Within DFT (PBEsol), TiCo (#221) is found to have a near-Fermi-level density of states (DOS, window half-width ≈ 0.4 eV) of 1.144 states/eV per atom, a spin polarization near the Fermi level of 12.13 % and a largest single-site spin moment (m_max) of 0.750 Bohr magnetons.